DFT results

compound	symmetry	system	theory	remark	result
4H-SiC	-	complex formed by Si-site Ga and C-site O, 4H host, complex of charge +1 spanning the Si site (4 C atoms 1.89–1.90 Å away) and the C site (4 Si atoms 1.88–1.90 Å away)	r²SCAN	-	⟨q$_{Bader}$⟩ over 3 Si atoms at 2.5 Å from the defect centre 2.81 e; ⟨q$_{Bader}$⟩ over 3 C atoms at 2.5 Å from the defect centre -2.51 e; ⟨q$_{Bader}$⟩ over 5 C atoms at 3.2 Å from the defect centre -2.76 e; ⟨q$_{Bader}$⟩ over 3 C atoms at 3.9 Å from the defect centre -2.77 e; ⟨q$_{Bader}$⟩ over 3 Si atoms at 3.9 Å from the defect centre 2.78 e
interstitial Si in amorphous Ta$_{40}$W$_{35}$Si$_{25}$	-	relaxed from the largest voids, site-averaged	r²SCAN	a learned potential made the glass	atoms-in-molecules (AIM) charge on Si at the saddle of the easiest diffusion jump -0.70 e; volume of the Bader basin of Si at the easiest hop's saddle 15.9 Å3; m_Si at the transition state (TS) of the lowest-barrier hop 0 μ_B; nearest-neighbor distance of Si at the saddle point of the lowest-barrier hop 2.33 Å
Ge(100)(2×1) with 0.5 ML OH and 0.5 ML H paired on each dimer, with OH confined to one side of the row	-	Si atom (in SiH2; bonded to 2 H, and to O and Ge of the surface) of reacted Si2H6 (split into H3OSi (with OH from the slab, on Ge) and H4Si (with no bond to the surface)), adsorbed at a surface density of 0.78 × 10¹⁴ per cm²	r2SCAN on r2SCAN+rVV10 geometries	other products may be lower	ground-state Bader charge of Si 2.30 e; atoms-in-molecules (AIM) charge on Si with the core vacancy present and its charge counted 1.52 e; ΔN$_{Bader}$ of the adsorbate (core-hole state minus ground state, overestimates charge transfer) 0.93
cubic Y$_{2}$O$_{3}$	-	complex formed by Y-site Ge and Y-site Si, charge -2, on the Y site with 6 O at 2.25 to 2.33 Å, atom: Si with 3 O at 1.65 to 1.70 Å and 1 Ge at 2.58 Å, part of the defect	r²SCAN	-	ground-state Bader charge of Si 2.17 e
bare Si(111), with adatoms and rest atoms (2×2)	-	surface Si atom (bonded to 3 Si, and to Si of the adsorbate; 1.1 Å below the adsorbate-free surface's top heavy atom) beside reacted SiH2Cl2 (split into ClH2Si (on Si) and Cl (on Si)), adsorbed at a surface density of 0.65 × 10¹⁴ per cm²	r2SCAN on r2SCAN+rVV10 geometries	the real surface's full reconstruction is left out; other products may be lower	ground-state Bader charge of Si 0.18 e; atoms-in-molecules (AIM) charge on Si with the core vacancy present and its charge counted -1.59 e
clean CoSi$_{2}$(111) surface with Si–Co–Si trilayer termination	-	surface Si atom (bonded to 3 Co and 2 Si, and to I and Ti of the adsorbate; level with the adsorbate-free surface's top heavy atom; one of 2 alike) beside intact adsorbed TiI4, adsorbed at a surface density of 0.91 × 10¹⁴ per cm²	r2SCAN on r2SCAN+rVV10 geometries	partly dissociated, with a bond stretched by over 18%; at best metastable, as a reacted form is lower	ground-state Bader charge of Si 0.51 e; atoms-in-molecules (AIM) charge on Si with the core vacancy present and its charge counted -0.42 e
clean monoclinic HfO$_{2}$(-111) surface	-	Si atom (in Cl3Si; bonded to 3 Cl, and to O of the surface) of the adsorbed product of the step SiCl4 → SiCl3* + Cl*, adsorbed at a surface density of 0.76 × 10¹⁴ per cm²	r2SCAN on r2SCAN+rVV10 geometries	the product may have lower forms	ground-state Bader charge of Si 2.98 e; atoms-in-molecules (AIM) charge on Si with the core vacancy present and its charge counted 2.62 e; ΔN$_{Bader}$ of the adsorbate (core-hole state minus ground state, overestimates charge transfer) 0.30
C1 Mo1	P-6m2	vacancy-assisted Si migration, Mo-site substitutional–vacancy pair, vacancy also on the Mo site	r²SCAN	-	QTAIM (Bader) net atomic charge of Si at the saddle point 1.95 e; m_Si at the TS 0 μ_B; saddle-point relaxation volume 0.4 Å3; shortest Si-C interatomic distance at the saddle point 2.06 Å; shortest Si-Mo interatomic distance at the saddle point 2.55 Å
metal-insulator-metal stack (amorphous SiO$_{2}$, Mo(110) electrodes, O excess of 1.8 atoms/nm²)	-	Si atom (bonded to 3 O at 1.65 to 1.71 Å and 1 C at 1.84 Å; bonded to the added C; 3.0 Å into the amorphous SiO2 from the electrode's outer plane) at C on O's site (1.4 Å outside the electrode's outer plane) in a stack	r²SCAN	one small model of the interface; the stack has a lower, rebuilt form	ground-state Bader charge of Si 3.19 e; core-hole-induced increase in on-site electron occupation for bands within about 1 eV of E$_{F}$ 0.03
N3 Ta4	I4/mmm	Si$_{i}$ migration, vacancy-ordered B1 superstructure	r²SCAN	-	QTAIM (Bader) net atomic charge of Si at the saddle point -0.48 e; m_Si at the TS 0 μ_B; saddle-point relaxation volume 20.2 Å3; shortest Si-N interatomic distance at the saddle point 1.77 Å
baddeleyite (ZrO$_{2}$)	-	complex formed by O-site F and Zr-site Si, charge -1, on the O site with 4 Zr at 2.15 to 2.27 Å, atom: Si with 3 O at 1.74 to 1.79 Å, part of the defect	r²SCAN	-	ground-state Bader charge of Si 1.88 e
clean C54 TiSi$_{2}$(001) surface	-	surface Si atom (bonded to 2 Si and 4 Ti, and to C of the adsorbate; 0.1 Å below the adsorbate-free surface's top heavy atom) beside intact adsorbed CH2, adsorbed at a surface density of 0.64 × 10¹⁴ per cm²	r2SCAN on r2SCAN+rVV10 geometries	the thin slab distorts; the surface is metastable, as it has a lower form	ground-state Bader charge of Si 0.10 e; atoms-in-molecules (AIM) charge on Si with the core vacancy present and its charge counted -0.66 e
hydroxylated α-Al$_{2}$O$_{3}$ (0001) facet with bridge-bonded OH at a surface concentration of 15.3/nm²	-	Si atom (in a molecule with no bond to the surface; bonded to 4 O) of intact adsorbed Si(OEt)4, adsorbed at a surface density of 0.73 × 10¹⁴ per cm²	r2SCAN on r2SCAN+rVV10 geometries	-	ground-state Bader charge of Si 3.20 e; atoms-in-molecules (AIM) charge on Si with the core vacancy present and its charge counted 3.41 e; ΔN$_{Bader}$ of the adsorbate (core-hole state minus ground state, overestimates charge transfer) 0.06
hydroxyl-terminated hexagonal La$_{2}$O$_{3}$(0001) with a surface OH density of 10.0 nm⁻²	-	Si atom (in SiH3; bonded to 3 H, and to O of the surface) of the adsorbed product of the step O-H* + SiH3(NiPr2) → O-SiH3* + HNiPr2, adsorbed at a surface density of 0.83 × 10¹⁴ per cm²	r2SCAN on r2SCAN+rVV10 geometries	one of several forms of this termination; the surface is metastable, as it has a lower form; the product may have lower forms; a little less sure, as it converged slowly	atoms-in-molecules (AIM) charge on Si with the core vacancy present and its charge counted 2.20 e; ΔN$_{Bader}$ of the adsorbate (core-hole state minus ground state, overestimates charge transfer) 0.33
Ir	Fm-3m	substitutional Si, 108-atom host supercell	r²SCAN	-	QTAIM atomic charge q(Si) 0.98 e; nearest Si–Ir separation 2.70 Å; displacement of Si from the ideal lattice site 0.00 Å; coordination number of Si 12; V$_{rel}$ -1.8 Å3; isotropic elastic dipole P$_{iso}$ -4.3 eV
clean p(2×2)-reconstructed Si$_{0.5}$Ge$_{0.5}$(100) surface with asymmetric dimers	-	surface Si atom (bonded to Si and 2 Ge, and to Cl of the adsorbate; 0.7 Å below the adsorbate-free surface's top heavy atom) beside intact adsorbed ZrCl4, adsorbed at a surface density of 0.82 × 10¹⁴ per cm²	r2SCAN on r2SCAN+rVV10 geometries	one random arrangement of the alloy	ground-state Bader charge of Si 0.37 e; atoms-in-molecules (AIM) charge on Si with the core vacancy present and its charge counted -0.38 e
alpha-quartz SiO$_{2}$	-	complex formed by Si-site Mg and Li at an interstitial site, charge state -1	r²SCAN	-	Bader effective charge of an individual Si atom at a distance of 4.0 Å from the defect center 3.23 e; Bader effective charge of an individual Si atom at a distance of 4.1 Å from the defect center 3.23 e
beta-Si$_{3}$N$_{4}$	-	complex formed by Si-site C and Si-site Ti, charge state -2	r²SCAN	the ground state's spin is unsure	Bader effective charge of an individual Si atom at a distance of 3.7 Å from the defect center 3.09 e; Bader effective charge of an individual Si atom at a distance of 4.0 Å from the defect center 3.07 e; Bader effective charge of an individual Si atom at a distance of 4.2 Å from the defect center 3.08 e; Bader effective charge of an individual Si atom at a distance of 4.5 Å from the defect center 3.07 e
bare Cu(111) surface	-	Si atom (in SiH3; bonded to 3 H, and to 3 Cu of the surface) of the adsorbed product of the step SiH3(NiPr2) → SiH3* + NiPr2*, adsorbed at a surface density of 1.14 × 10¹⁴ per cm²	r2SCAN on r2SCAN+rVV10 geometries	the product may have lower forms	ground-state Bader charge of Si 1.77 e; atoms-in-molecules (AIM) charge on Si with the core vacancy present and its charge counted 0.85 e; ΔN$_{Bader}$ of the adsorbate (core-hole state minus ground state, overestimates charge transfer) 0.97